DFT results

We ran hybrid DFT (HSE06) on neutral Nb on the Al site (8-fold site) in NbCo$_2$Al$_3$ (P4/mmm) (24 atoms per supercell, pure elements as reference) (remark: doubtful: it includes the strain energy of another functional's geometry) and found that its formation energy E$_f$ is 1.54 eV.
We ran r2SCAN+SOC on the neutral H interstitial in Zn$_3$Se$_2$Te (C222) (24 atoms per supercell, pure elements as reference) (remark: doubtful: it includes the strain energy of another functional's geometry) and found that its formation energy E$_f$ is 2.15 eV.
We ran MACE-MPA-0 (machine-learned potential) on a neutral vacancy on the P sublattice in K$_3$BP$_2$ (C2/c) (24 atoms per supercell, pure elements as reference) and found that its formation energy E$_f$ is 2.96 eV.
When a neutral vacancy on the Co sublattice (6-fold site) in Zr$_4$Co$_7$Ge$_3$Si$_3$ (R3m) (34 atoms per supercell, pure elements as reference) is calculated with PET-OMat-S (machine-learned potential), the formation energy E$_f$ is 2.20 eV.
When a neutral vacancy on the Sn sublattice (site 3 of 3) in ordered Sn$_{0.1875}$Ge$_{0.75}$Si$_{0.0625}$ (P3m1) (48 atoms per supercell, pure elements as reference) is calculated with hybrid DFT (HSE06) (remark: doubtful: it includes the strain energy of another functional's geometry), the formation energy E$_f$ is 2.35 eV.
When neutral Pt on the Th site in ThPtIn (P$\bar{6}$2m) (27 atoms per supercell, pure elements as reference) is calculated with MACE-MPA-0 (machine-learned potential), the formation energy E$_f$ is 1.90 eV.
When neutral Ta on the Sb site in Ta$_2$NbSb (P4$_2$/mmc) (32 atoms per supercell, pure elements as reference) is calculated with DFT (r2SCAN), the formation energy E$_f$ is 0.69 eV.
When neutral Al on the Ag site in Ni$_3$AgAl$_4$ (P4/mmm) (32 atoms per supercell, pure elements as reference) is calculated with DFT (PBEsol), the formation energy E$_f$ is 0.61 eV.
We ran DFT (PBEsol) on a neutral vacancy on the S sublattice (site 1 of 2) in Cd$_5$ZnS$_2$Se$_4$ (Cm) (36 atoms per supercell, pure elements as reference) and found that its formation energy E$_f$ is 2.69 eV.
We ran PET-MAD-S 1.6 (machine-learned potential) on the neutral N interstitial in TiAgAl$_2$ (I$\bar{4}$m2) (36 atoms per supercell, pure elements as reference) and found that its formation energy E$_f$ is -1.49 eV.
When neutral interstitial Sb in hexagonal Li$_3$Sb (P6$_3$/mmc) ((0001) biaxial strain ε = +2.4%, 24-atom cell, Sb-rich limit) is calculated with DFT (PBEsol), the formation energy E$_f$ is 0.77 eV.
When a neutral C vacancy (site 3 of 5) in Si6C5Ge (Pm) (24-atom cell, from the pure elements) is calculated with r2SCAN-L (remark: doubtful: it includes the strain energy of another functional's geometry), the formation energy E$_f$ is 3.39 eV.
We ran DFT (PBEsol) on a neutral vacancy on the Li sublattice (site 2 of 2) in Li$_2$CuAs (P$\bar{3}$m1) (32 atoms per supercell, pure elements as reference) and found that its formation energy E$_f$ is 0.85 eV.
We ran SevenNet-l3i5 (machine-learned potential) on a neutral O vacancy (site 3 of 4) in Gd2Si2O7 (P21/c) (44-atom cell, from the pure elements) and found that its formation energy E$_f$ is 5.81 eV.
We ran DFT (r2SCAN) on a neutral vacancy on the Fe sublattice in A-site-ordered perovskite SrFe$_4$Cu$_3$O$_{12}$ (40 atoms per supercell, pure elements as reference) and found that its formation energy E$_f$ is 5.49 eV.
We ran TM on neutral interstitial Mg in Mg$_2$Zr$_4$CN (P$\bar{3}$m1) (32 atoms per supercell, pure elements as reference) (remark: doubtful: it includes the strain energy of another functional's geometry) and found that its formation energy E$_f$ is 1.10 eV.
When a neutral Hg interstitial in MgCd2Hg2Te5 (Cm) (30-atom cell, from the pure elements) is calculated with hybrid DFT (HSE06) (remark: doubtful: it includes the strain energy of another functional's geometry), the formation energy E$_f$ is 1.38 eV.
We ran SOGGA on a neutral O interstitial in CuZn15 (P-6m2) (48-atom cell, Zn-rich) (remark: doubtful: it includes the strain energy of another functional's geometry) and found that its formation energy E$_f$ is -1.44 eV.
We ran r2SCAN+SOC on a neutral vacancy on the In sublattice (site 4 of 6) in In$_6$P$_2$As$_3$Sb (P3m1) (36 atoms per supercell, pure elements as reference) (remark: doubtful: it includes the strain energy of another functional's geometry) and found that its formation energy E$_f$ is 0.22 eV.
We ran MACE-MPA-0 (machine-learned potential) on a neutral vacancy on the vanadium sublattice (next to 12 V and 2 Zn) in V$_8$Zn (I4/mmm) (27-atom simulation cell, Zn-rich chemical potentials) and found that its formation energy E$_f$ is 2.17 eV.
When neutral interstitial Cd in ordered Cd$_{0.5}$Hg$_{0.5}$Se (I$\bar{4}$2d) (32 atoms per supercell, pure elements as reference) is calculated with DFT (PBEsol), the formation energy E$_f$ is 0.99 eV.
When neutral Pt on the Cu site in Pt$_2$CuAl$_6$ (Immm) (36 atoms per supercell, pure elements as reference) is calculated with MACE-MPA-0 (machine-learned potential), the formation energy E$_f$ is -2.11 eV.
We ran PET-OMat-S (machine-learned potential) on a neutral Cu-on-Ag antisite in NiAgCu2 (I4/mmm) (32-atom cell, from the pure elements) and found that its formation energy E$_f$ is -0.32 eV.
When a neutral vacancy on the Mo sublattice (site 1 of 3) in Mo$_3$VS$_5$Se$_3$ (P3m1) (36 atoms per supercell, pure elements as reference) is calculated with r2SCAN+D3(BJ), the formation energy E$_f$ is 6.09 eV.
When neutral Ga on the Si site in Sc$_5$Ga$_2$Si (Fmmm) (32 atoms per supercell, pure elements as reference) is calculated with r2SCAN+D3(BJ)-ATM, the formation energy E$_f$ is 0.33 eV.
When the neutral C interstitial in PtAu$_3$ (Pmm2) (32-atom simulation cell, Pt-rich chemical potentials) is calculated with r2SCAN+rVV10, the formation energy E$_f$ is 2.66 eV.
When a neutral Sr vacancy in Cs2Sr2PAs (P4mm) (24-atom cell, from the pure elements) is calculated with PET-OMat-S (machine-learned potential), the formation energy E$_f$ is 3.60 eV.
When neutral Sb on the Al site (site 2 of 6) in Al$_6$P$_3$As$_2$Sb (Cm) (72 atoms per supercell, pure elements as reference) is calculated with r2SCAN+SOC (remark: doubtful: it includes the strain energy of another functional's geometry), the formation energy E$_f$ is 2.96 eV.
We ran DFT (r2SCAN) on a neutral vacancy on the Ir sublattice (12-fold site) in YIr$_6$Ge$_3$Si (P$\bar{6}$m2) (33 atoms per supercell, pure elements as reference) and found that its formation energy E$_f$ is 1.13 eV.
When a neutral vacancy on the Ge sublattice (site 4 of 10) in SnGe$_{10}$Si (Cm) (36 atoms per supercell, pure elements as reference) is calculated with optB86b-vdW (remark: doubtful: it includes the strain energy of another functional's geometry), the formation energy E$_f$ is 1.76 eV.
We ran DFT (r2SCAN) on a neutral vacancy on the Sc sublattice in LiScPdSn (F$\bar{4}$3m) (32 atoms per supercell, pure elements as reference) and found that its formation energy E$_f$ is 1.18 eV.
We ran DFT (r2SCAN) on neutral Ba on the Ca site (next to 4 Ba, 6 Ca and 2 Sr) in Ba$_3$Sr$_3$Ca$_8$ (P$\bar{1}$) (28 atoms per supercell, pure elements as reference) and found that its formation energy E$_f$ is 0.10 eV.